First-principles data

Within r2SCAN (Freysoldt), threefold vacancy beside Mg in HfO2 at Δμ(O) = −3 eV (remark: Fermi level 2 eV below the conduction edge) is found to have a formation energy E_f of 2.02 eV.